Task: estimate the r²SCAN result for the (010) surface of Pt3NiSi4 (P21/m) (7.1 Å film).
Answer: average nearest-neighbor distance ⟨d$_{NN}$⟩ 2.305 Å, separation of the film's two opposite outermost atomic planes 5.407 Å and smallest interatomic separation 2.182 Å

Task: estimate the GGA-PBE result for the (110) surface of TiNbSi4 (F222) (8.3 Å film).
Answer: vacuum work function 4.2 eV

Q: What does GGA-PBE give for the (010) surface of W2GeSi3 (Amm2) (9.2 Å film)?
A: The surface energy is 2.1 J m-2.

Q: What does GGA-PBE give for Ti₃Rb₂KP₃Br₆ (#189) (remark: doubtful: it includes the strain energy of another functional's geometry)?
A: The formation energy from the elements is -1.1 eV/atom.